First-principles data

LDA run on ordered Zr0.5Hf0.5C(10-10) surface [R-3m, No. 166], 5.7 Å thin film finished: density of states within about 0.2 eV of the Fermi level = 0.702 states/eV per atom
LAK run on Bi2Sb2SeSTe4 [Cm, No. 8] (remark: doubtful: it includes the strain energy of another functional's geometry) finished: energy of mixing from BiSbSeTe2 and BiSbSTe2 in the Cm structure = 1.383 meV/atom
PBEsol run on iron, (111) slab, slab thickness of about 10 Å (remark: doubtful) finished: lattice constant a = 2.406 Å, mean distance to the nearest neighbour = 2.395 Å, height between the outermost atoms = 7.855 Å
PET-OMAD-S+D3(BJ) (machine-learned potential) run on Sr2MgWO6 [I4/m], (100) surface, 11.1 Å film finished: surface energy = 1.79 J/m²
HSE06@PBE run on InGaN2 [Pmc21], neutral Ga vacancy, 32-atom cell finished: calculated gap between filled and empty levels = 0.475 eV, net spin moment of the cell = 3 μB, largest spin moment on one atom = 0.233 μB
SevenNet-0 (machine-learned potential) run on MnCoNi2 [Pmmm] (remark: not the ground state) finished: shear modulus (Hill average) = 46.18 GPa, Young's modulus (Hill average) = 124.0 GPa, Poisson's ratio (Hill average) = 0.343, longitudinal speed of sound in a polycrystal = 4.728 km/s, transverse speed of sound in a polycrystal = 2.312 km/s, elastic Debye temperature = 346.5 K
LDA run on epsilon-FeSi-type nickel monosilicide(001) surface, 8.9 Å thin film finished: density of states within about 0.2 eV of the Fermi level = 0.308 states/eV per atom
PBEsol run on orthorhombic ZnGeN2 [Pna21], (010) surface, 6.4 Å film finished: surface energy = 1.78 J/m²
PBEsol run on CrTiN2(110) surface [P4/mmm, No. 123], 4.2 Å thin film finished: mean distance to the nearest neighbour = 1.972 Å, distance between the film's outermost nuclei = 2.286 Å, shortest distance between two atoms = 1.954 Å
HSE06@PBE run on WMoS2Se2 [Cm, No. 8], atomically thin sheet, 2-layer slab (remark: doubtful) finished: ionization energy = 5.39 eV
PBE run on ScCu2AlO4 [P-3m1, No. 164], v_Sc⁰, 32 atoms/cell finished: calculated widest gap near the Fermi level = 1.535 eV, calculated gap between filled and empty levels = 0.000 eV
PBEsol run on Hf5ZrN6 [P2/m] finished: lattice constant a = 5.511 Å, lattice constant b = 3.185 Å, lattice constant c = 7.795 Å
LDA run on B2 CoAl [Pm-3m], neutral Co-on-Al antisite, 32-atom cell, Co-rich (remark: doubtful: it includes the strain energy of another functional's geometry) finished: formation energy = 0.79 eV
LDA run on ordered Si0.5Ge0.5(11-20) surface [R-3m, No. 166], 7.9 Å film with H-terminated surfaces finished: electron affinity = 3.59 eV
r2SCAN run on CrSi [P213], neutral Cr vacancy, 32-atom cell, Si-rich (remark: doubtful: it includes the strain energy of another functional's geometry) finished: formation energy = 1.13 eV
PBEsol run on Na2Ga2SiGe3O12 [P1] finished: energy of mixing from NaGaSi2O6 and NaGaGe2O6 in the C2/c structure = 2.493 meV/atom